DFT results

At the transition-state theory on r²SCAN on r²SCAN+rVV10 geometries level, one Cl2 molecule in low-density a-SiO$_2$ (remark: not checked against measurements; the glass is a bond-switching model; uncertain by an order of magnitude or more; a real film may be far more permeable) shows a log10 of the permeation coefficient in mol/(m·s·Pa) (low-pressure limit, 200 °C, median of 5 cells) of -18.4, a log10 of the permeation coefficient in mol/(m·s·Pa) (low-pressure limit, 400 °C, median of 5 cells) of -17.3 and a log10 of the permeation coefficient in mol/(m·s·Pa) (low-pressure limit, 900 °C, median of 5 cells) of -16.1.
At the transition-state theory on r²SCAN+rVV10 level, one H2 molecule in borophosphosilicate glass with three B and two P to 14 Si (modelled as Si28B6P4O75) (at one cell's bottleneck, in a ring of 5 Si, 1 B, 1 P and 7 O atoms, centred 2.27 Å from the nearest atom of the undisturbed glass, closest contact H to O 2.39 Å) (remark: not checked against measurements; the glass is a bond-switching model; one of the path's saddles is unconfirmed, so the barrier may be too low; uncertain by an order of magnitude or more; a real film may be far more permeable) shows a log10 of that cell's dilute-gas permeability in mol/(m s Pa) at 25 °C of -17.3, a log10 of that cell's dilute-gas permeability in mol/(m s Pa) at 200 °C of -15.7, a log10 of that cell's dilute-gas permeability in mol/(m s Pa) at 400 °C of -14.9 and a log10 of that cell's dilute-gas permeability in mol/(m s Pa) at 900 °C of -13.9.
According to transition-state theory on r²SCAN on r²SCAN+rVV10 geometries, one Cl2 molecule in porous OSG low-k dielectric (SiCOH) with Si:CH3 = 3:2 (represented by Si$_{27}$C$_{18}$O$_{45}$H$_{54}$) (remark: not checked against measurements; the glass is a bond-switching model; for the intact gas, which may also react with the glass; uncertain by an order of magnitude or more; a real film may be far more permeable; in some cells what the saddle joins is unconfirmed, or one of the path's saddles is unconfirmed, so the barrier may be too low, or the top is approximate, as no saddle converged, or a lower path may be missing, or the barrier is only a lower bound for its path) has a log10 of the permeation coefficient in mol/(m·s·Pa) (low-pressure limit, 200 °C, median of 5 cells) of -14.1 and a log10 of the permeation coefficient in mol/(m·s·Pa) (low-pressure limit, 400 °C, median of 5 cells) of -14.1.
At the transition-state theory on r²SCAN+rVV10 level, one CO2 molecule in organosilicate glass (SiCOH) with CH2 as a quarter of its bridges (modelled as Si32C16O48H32) (at one cell's bottleneck, in a ring of 8 Si, 2 C and 6 O atoms, centred 1.58 Å from the nearest atom of the undisturbed glass, closest contact O to H 2.32 Å) (remark: not checked against measurements; the glass is a bond-switching model; may hold only below about 10^4 Pa; uncertain by an order of magnitude or more; a real film may be far more permeable) shows a log10 of that cell's dilute-gas permeability in mol/(m s Pa) at 25 °C of -21.9.
At the transition-state theory on rev-vdW-DF2 on r²SCAN+rVV10 geometries level, one Cl2 molecule in SiOCN glass (H atomic fraction 11%, model stoichiometry Si$_{40}$O$_{40}$N$_{18}$C$_{10}$H$_{14}$) (remark: not checked against measurements; the glass is a bond-switching model; may hold only below about 10^4 Pa; for the intact gas, which may also react with the glass; may be too low, as a cell with no path isn't counted; uncertain by an order of magnitude or more; a real film may be far more permeable) shows a log10 of the permeation coefficient in mol/(m·s·Pa) (low-pressure limit, 25 °C, median of 2 cells) of -26.3.
At the transition-state theory on r²SCAN+rVV10 level, one H2 molecule in FSG (SiOF) with 7 at.% F (modeled as Si$_{36}$F$_8$O$_{68}$) (remark: not checked against measurements; the glass is a bond-switching model; uncertain by an order of magnitude or more; a real film may be far more permeable) shows a log10 of the permeation coefficient in mol/(m·s·Pa) (low-pressure limit, 25 °C, median of 5 cells) of -17.3, a log10 of the permeation coefficient in mol/(m·s·Pa) (low-pressure limit, 200 °C, median of 5 cells) of -15.6, a log10 of the permeation coefficient in mol/(m·s·Pa) (low-pressure limit, 400 °C, median of 5 cells) of -14.6 and a log10 of the permeation coefficient in mol/(m·s·Pa) (low-pressure limit, 900 °C, median of 5 cells) of -13.6.
According to transition-state theory on r²SCAN+rVV10, one HCl molecule in low-k organosilicate glass (SiCOH) with a 1:1 CH3:Si ratio (Si$_{22}$C$_{22}$O$_{33}$H$_{66}$ supercell) (at the bottleneck of one simulation cell, centered 1.96 Å from the nearest atom of the unperturbed glass, shortest guest–host contact H···O 1.68 Å) (remark: not checked against measurements; the glass is a bond-switching model; may hold only below about 10^5 Pa; one of the path's saddles is unconfirmed, so the barrier may be too low; a lower path may be missing; uncertain by an order of magnitude or more; a real film may be far more permeable) has a log10 of that cell's dilute-gas permeability in mol/(m s Pa) at 25 °C of -16.5.
According to transition-state theory on r²SCAN+rVV10, one H2O molecule in OSG network (SiCOH) of composition Si$_{30}$C$_{10}$O$_{55}$H$_{30}$ with a third as many CH3 groups as silicon atoms (at the bottleneck of one simulation cell, centered 1.13 Å from the nearest atom of the unperturbed glass, shortest guest–host contact H···O 1.84 Å) (remark: not checked against measurements; the glass is a bond-switching model; may hold only below about 10^4 Pa; uncertain by an order of magnitude or more; a real film may be far more permeable) has a log10 of that cell's dilute-gas permeability in mol/(m s Pa) at 25 °C of -17.9.
According to transition-state theory on r²SCAN+rVV10, one Cl2 molecule in non-crystalline Si$_4$O$_5$N$_2$ (one amorphous cell, at its Si6N1O5 ring bottleneck, nearest atom 1.95 Å from the center in the gas-free matrix, minimum penetrant–matrix distance Cl–O 2.65 Å) (remark: not checked against measurements; a learned potential made the glass; for the intact gas, which may also react with the glass; uncertain by an order of magnitude or more; a real film may be far more permeable) has a log10 of that cell's dilute-gas permeability in mol/(m s Pa) at 25 °C of -59.7, a log10 of that cell's dilute-gas permeability in mol/(m s Pa) at 200 °C of -43.6, a log10 of that cell's dilute-gas permeability in mol/(m s Pa) at 400 °C of -35.5 and a log10 of that cell's dilute-gas permeability in mol/(m s Pa) at 900 °C of -27.1.
At the transition-state theory on r²SCAN+rVV10 level, one Ar atom in amorphous hydrogenated silicon carbonitride (a-SiCN:H) containing 21 at.% hydrogen (Si$_{46}$N$_{32}$C$_{26}$H$_{28}$ model) (at the bottleneck of one simulation cell, in a ring of 6 Si, 3 C and 3 N atoms, centered 1.29 Å from the nearest atom of the unperturbed glass, shortest contact Ar–H 1.98 Å) (remark: not checked against measurements; the glass is a bond-switching model; uncertain by an order of magnitude or more; a real film may be far more permeable) shows a log10 of that cell's dilute-gas permeability in mol/(m s Pa) at 25 °C of -96.2, a log10 of that cell's dilute-gas permeability in mol/(m s Pa) at 200 °C of -65.9 and a log10 of that cell's dilute-gas permeability in mol/(m s Pa) at 400 °C of -50.6.
According to transition-state theory on r²SCAN+rVV10, one He atom in hydrogenated amorphous carbon (a-C:H) with 36% H (modelled as C96H54) (at one cell's bottleneck, in a ring of 26 C atoms, centred 1.47 Å from the nearest atom of the undisturbed glass, closest contact He to H 1.81 Å) (remark: not checked against measurements; the glass is a bond-switching model; uncertain by an order of magnitude or more; a real film may be far more permeable) has a log10 of that cell's dilute-gas permeability in mol/(m s Pa) at 25 °C of -22.8, a log10 of that cell's dilute-gas permeability in mol/(m s Pa) at 200 °C of -19.3 and a log10 of that cell's dilute-gas permeability in mol/(m s Pa) at 400 °C of -17.5.
At the transition-state theory on r²SCAN+rVV10 level, one H2 molecule in non-crystalline TiO$_2$ (at the bottleneck of one simulation cell, within a ring of 5 Ti and 5 O, centered 1.67 Å from the nearest atom of the unperturbed glass, shortest contact H···O 2.03 Å) (remark: not checked against measurements; a learned potential made the glass; for the intact gas, which may also react with the glass; uncertain by an order of magnitude or more; a real film may be far more permeable) shows a log10 of that cell's dilute-gas permeability in mol/(m s Pa) at 25 °C of -36.3, a log10 of that cell's dilute-gas permeability in mol/(m s Pa) at 200 °C of -27.9 and a log10 of that cell's dilute-gas permeability in mol/(m s Pa) at 400 °C of -23.6.
At the transition-state theory on r²SCAN+rVV10 level, one CH4 molecule in SiBCN glass (H atomic fraction 8%, model stoichiometry Si$_{28}$B$_{24}$N$_{54}$C$_8$H$_{10}$) (one simulation cell's bottleneck, Si7B2N9 ring, centered 1.58 Å from the closest atom of the pristine glass, closest contact H···H = 1.57 Å) (remark: not checked against measurements; the glass is a bond-switching model; may hold only below about 10^5 Pa; for the intact gas, which may also react with the glass; uncertain by an order of magnitude or more; a real film may be far more permeable) shows a log10 of that cell's dilute-gas permeability in mol/(m s Pa) at 25 °C of -29.5.
According to transition-state theory on r²SCAN+rVV10, one HF molecule in H-free amorphous silicon oxycarbide with 9 at.% C (Si42C10O64 model) (passing through a ring of 8 Si, 2 C and 6 O at one periodic cell's bottleneck, centred 1.92 Å from the nearest atom of the undisturbed structure, closest contact 1.54 Å between H of the gas and O of the glass) (remark: not checked against measurements; the glass is a bond-switching model; for the intact gas, which may also react with the glass; uncertain by an order of magnitude or more; a real film may be far more permeable) has a log10 of that cell's dilute-gas permeability in mol/(m s Pa) at 200 °C of -30.1, a log10 of that cell's dilute-gas permeability in mol/(m s Pa) at 400 °C of -25.7 and a log10 of that cell's dilute-gas permeability in mol/(m s Pa) at 900 °C of -21.3.
According to transition-state theory on r²SCAN+rVV10, one He atom in non-crystalline Al$_2$O$_3$ (at the bottleneck of one simulation cell, within a ring of 4 Al and 4 O, centered 1.91 Å from the nearest atom of the unperturbed glass, shortest contact He···O 2.05 Å) (remark: not checked against measurements; a learned potential made the glass; uncertain by an order of magnitude or more; a real film may be far more permeable) has a log10 of that cell's dilute-gas permeability in mol/(m s Pa) at 25 °C of -40.6, a log10 of that cell's dilute-gas permeability in mol/(m s Pa) at 200 °C of -30.6 and a log10 of that cell's dilute-gas permeability in mol/(m s Pa) at 400 °C of -25.6.